r2SCAN+rVV10 run on unsupported (-111) nanosheet comprising 6 cationic layers of m-Hf0.5Zr0.5O2 (P21/c), Hf and Zr in alternate planes, bare, doped with 1 N for O and 1 F for O per 44 Å² cell, dopants in the second cation layer (remark: not checked against measurements; the k-mesh can miss a band edge) finished: ionisation energy (face near the dopants) = 6.91 eV, ionisation energy (far face) = 6.83 eV, electron affinity (face near the dopants) = 2.95 eV, electron affinity (far face) = 2.87 eV, calculated band gap (counting any surface states) = 3.97 eV
one-shot HSE06 on r2SCAN+rVV10 orbitals and geometries run on substrate-free HfO2 film 6 cation layers thick, cut parallel to the (100) plane of the non-polar Pbcn crystal, indices based on a 4.9 × 5.7 × 5.2 Å unit cell, -3% in-plane biaxial strain, no adsorbates (remark: not checked against measurements; it may have no barrier to the lower form; only metastable; the k-mesh can miss a band edge) finished: ionisation energy (face with the higher vacuum level) = 7.96 eV, ionisation energy (face with the lower vacuum level) = 7.72 eV, electron affinity (face with the higher vacuum level) = 2.91 eV, electron affinity (face with the lower vacuum level) = 2.67 eV
one-shot HSE06 on r2SCAN+rVV10 orbitals and geometries run on polar o-phase (Pca21) ZrO2 (111) film with 6 layers of metal ions and vacuum on both sides, polar axis c, with 1 × (OH⁻ added on the positive face and H⁺ added on the negative face), doped with 2 N for O and 1 O vacancy per 46 Å² cell, dopants in the outermost cation layer at the polarization's negative face (remark: not checked against measurements; includes a lasting rearrangement of the host; sensitive to the arrangement of H; the k-mesh can miss a band edge) finished: ionisation energy (polarization's positive face) = 6.79 eV, ionisation energy (polarization's negative face) = 6.58 eV, electron affinity (polarization's positive face) = 2.03 eV, electron affinity (polarization's negative face) = 1.82 eV, calculated band gap (counting any surface states) = 4.76 eV
one-shot HSE06 on r2SCAN+rVV10 orbitals and geometries run on freestanding (100)-oriented cubic fluorite CeO2 (Fm-3m) film 6 cation layers thick, adsorbate density 1 HF/29 Å² on each face (remark: not checked against measurements; sensitive to the arrangement of H; the k-mesh can miss a band edge) finished: ionisation energy (mean of both faces) = 8.11 eV